Calculated properties

| compound | space group | functional | result |
|---|---|---|---|
| Sr$_2$CaSn$_8$ intermetallic | C2/m, #12 | DFT (r2SCAN) | unscreened Drude plasma frequency ħω_p 3.16 eV; lowest principal unscreened plasma frequency 2.73 eV; lowest volume plasmon energy E$_p$ 12.52 eV; negative of the ratio of the real to the imaginary part of the permittivity at 633 nm 0.07; absorptance averaged over the solar spectrum in the opaque limit 41 %; light transmittance τ$_v$ of a 10 nm layer 20 % |
| lanthanum palladium silicide La$_3$Pd$_5$Si | Imma, #74 | DFT (r2SCAN) | imaginary dielectric function ε$_2$ (interband only) at 3 eV 12; imaginary dielectric function ε$_2$ (interband only) at 5 eV 8.6 |